We ran HSE06 on Rb11O5Br (space group C2/m) and found that its calculated E_g^dir is 1.68 eV and its calculated E_gap with SO coupling is 1.58 eV. We ran r2SCAN+U on HgCoNpO6 (space group P-31c) and found that its effective mass of electrons in the (001) plane is 16 m_e and its electron mass parallel to the c-axis is 50 m_e. We ran r2SCAN on Ti2TaW6 (space group C2/m) and found that its formation energy from the elements is -0.06 eV atom⁻¹. When Y3Fe4Si4 (space group I-43m) is calculated with r2SCAN, the plasma frequency is 1.48 eV, the rms Fermi velocity ⟨v_F²⟩^(1/2) is 1.38 ×10⁵ m/s and the product of electrical resistivity ρ and carrier mean free path λ is 36.0 ×10⁻¹⁶ Ω m². We ran r2SCAN shifted to the HSE06 gap on potassium tetrachromate (K2Cr4O13) (space group Pc) and found that its direct-transition absorption onset at α = 1 × 10⁴ cm⁻¹ is 3.59 eV, its calculated optical absorption onset relative to E_g is 0.25 eV, its direct-transition absorption onset at α = 10 × 10⁴ cm⁻¹ is 4.01 eV, its 589 nm absorption coefficient due to k-conserving transitions is 0.00 per μm and its η_max of an ideal 0.5 μm thick solar cell (direct transitions only) is 1.0 %. When C7H9Br4NTi (space group Aea2) is calculated with r2SCAN+rVV10, the stiffness coefficient c11 is 15.1 GPa, the stiffness coefficient c12 is 7.4 GPa, the stiffness coefficient c13 is 5.5 GPa, the stiffness coefficient c22 is 19.2 GPa, the stiffness coefficient c23 is 6.1 GPa and the stiffness coefficient c33 is 21.8 GPa. When PdAg12Au3 (space group P4/mmm) is calculated with r2SCAN, the DOS at the Fermi level is 0.25 per eV per atom. When C30H24Cl2N8O2 (space group P-1) is calculated with r2SCAN+rVV10, the density-of-states mass of conduction electrons is 6.7 m_e, the effective density of states for electrons at T = 300 K is 4.4e+20 cm⁻³, the splitting between the lowest and second-lowest conduction bands is 0.00 eV, the effective mass of a hole (m*_h) is 5.4 m_e, the density of states effective mass of holes is 7.7 m_e and the VB effective density of states at 300 K is 5.4e+20 cm⁻³.